DFT results

a-SiO<sub>2</sub> with one OH per six Si and one extra Ge atom, charge 0, mean over cells' lowest sites by r2SCAN meta-GGA (remark: this method missed its lab check; the glass is a bond-switching model) → distance from Ge to its nearest atom 1.74 Å
orthorhombic zirconium disilicide (ZrSi<sub>2</sub>) (Cmcm), S<sub>i</sub> diffusion, at rest S takes a site of Si and pushes that atom out, at the highest saddle for diffusion within the (010) plane, S next to 4 Si and 3 Zr, host Si displaced off the lattice sites by r2SCAN meta-GGA → shortest S-Si distance 2.28 Å, shortest S-Zr distance 2.71 Å, distance of S from the nearest ideal Si site (a vacated one) 0.23 Å
otherwise H-covered Si(110), band of the bend of SiH bonded to Ge and two Si (2 modes per cell) at the reacting site before the step Br* + H* → HBr(g) (at two bonded surface atoms (Ge-Br and Ge-H)), 1.3 nm² cell by rev-vdW-DF2 (remark: not checked against measurements) → infrared intensity (per cell, field normal to the surface) 1.3 km/mol
alpha-cristobalite SiO<sub>2</sub> (101) surface carrying 4.9 × 10¹⁴ single silanols/cm², band of the bend of OH bonded to Si (mixed with the motion of the slab's own bonds; Si-O stretch of OH bonded to Si; the lower in wavenumber of 2 such; 2 modes per cell) at the reacting site before the step O-HfCl3* + N2H4 → O-HfCl2(NHNH2)* + HCl (earlier: HfCl4 binds at O-H and loses Cl as HCl), 1.6 nm² cell by r2SCAN+rVV10 (remark: such values missed their lab check in r2SCAN+rVV10; less sure, as it couples to atoms that were held) → harmonic wavenumber of the band's lowest mode 858 cm-1, harmonic wavenumber of the band's highest mode 875 cm-1, harmonic wavenumber (as seen by a field normal to the surface) 874 cm-1, harmonic wavenumber (as seen by a field parallel to the surface) 861 cm-1
α-Al2O3 (R-3c), F on O's site next to Hf on Al's site, in its lowest form at each charge by r2SCAN meta-GGA (remark: not checked against measurements) → relaxation volume (charge +1, Fermi level at the valence band top) 13.8 Å³, relaxation volume (charge +1, Fermi level at the conduction band bottom) 21.8 Å³
cubic silver (Ag) (Fm-3m), migration of the Al<sub>Ag</sub>–V<sub>Ag</sub> pair, path: the lowest for long-range travel by DFT (PBEsol) (remark: a rival form or path lies close; this method missed its lab check) → lowest principal value of the saddle's elastic dipole less the ground state's orientation average (positive if it expands the crystal) -0.3 eV, middle principal value of the saddle's elastic dipole less the ground state's orientation average (positive if it expands the crystal) 0.4 eV, highest principal value of the saddle's elastic dipole less the ground state's orientation average (positive if it expands the crystal) 5.1 eV
outward diffusion of N at the Mo/Si-terminated tetragonal MoSi2(110) surface, the most weakly bound atom of an adsorbed layer of 9.3 N atoms/nm² (5 per cell), with the others left on the surface, from its most stable site 2.15 to 4.3 Å deep to that up to 2.15 Å deep by BEEF-vdW on rescaled rev-vdW-DF2 geometries (remark: not checked against measurements; the layer reconstructs the surface, and other reconstructions may be lower) → overall barrier (without zero-point energy) 0.78 eV
bare Pt(111) surface, ordered monolayer of the alcohol C4H10O (R-OH → RO* + ½ H2, R = butyl) by BEEF-vdW on rev-vdW-DF2 geometries (remark: not checked against measurements; a small difference, which magnifies errors) → reaction energy per added molecule (on going from 3.75 to 4.28 per nm², negative if favourable) 1.2 eV, reaction energy per added molecule (on going from 4.28 to 5.00 per nm², negative if favourable) 0.0 eV